First-principles data

[DFT-HSE06] orthorhombic hafnium oxide HfO2 (Pca21, orthorhombic), defect pair of a substitutional carbon impurity at the oxygen site and a substitutional tantalum impurity at the hafnium site, charge 0, spin 1/2, on the O site with 3 Hf at a mean 2.10 Å, about C1 symmetry, nucleus: O with 4 Hf at 2.13 to 2.25 Å, 2.83 Å from the atom with the most spin (remark: this charge is never the stable one; the electron may be partly the host's own): isotropic ¹⁷O hyperfine coupling a = -10.9 MHz, axial ¹⁷O hyperfine coupling b (A∥ = a + 2b) = -3.49 MHz, quadrupole coupling eQVzz/h of ¹⁷O = -1.29 MHz, field-gradient asymmetry η = 0.58, net spin on the atom (in its Voronoi cell) = 0.025 electrons, net s spin on the atom (in its PAW sphere) = 0.001 electrons
[PBEsol on HSE06 geometries] alpha-Al2O3, defect pair of a substitutional carbon impurity at the aluminum site and the aluminum vacancy, charge +1, spin 3/2, about C1 symmetry, nucleus: O with 4 Al at 1.86 to 2.04 Å, 9.98 Å from the atom with the most spin (remark: a state with opposed spins is lower; the ground state is unsure): isotropic ¹⁷O hyperfine coupling a = -5.66 MHz, axial ¹⁷O hyperfine coupling b (A∥ = a + 2b) = -7.55 MHz, quadrupole coupling eQVzz/h of ¹⁷O = 3.00 MHz, net spin on the atom (in its Voronoi cell) = 0.138 electrons
[PBEsol on HSE06 geometries] monoclinic ZrO2 (P21/c), La on Zr's site next to Nb on Zr's site, charge +1, spin 1/2, about C1 symmetry, nucleus: O with 2 Zr at 2.06 to 2.11 Å, 1 O at 2.10 Å and 1 La at 2.36 Å, 2.1 Å from the atom with the most spin (remark: a lower, rearranged state exists): isotropic ¹⁷O hyperfine coupling a = -38.4 MHz, axial ¹⁷O hyperfine coupling b (A∥ = a + 2b) = -65.7 MHz, quadrupole coupling eQVzz/h of ¹⁷O = -6.17 MHz, net spin on the atom (in its Voronoi cell) = 0.412 electrons